We ran DFT-PBEsol on TiSn3S8 (R-3m) (+2% uniaxial strain along [1-100]) and found that its volume is 22.5 Å³/atom.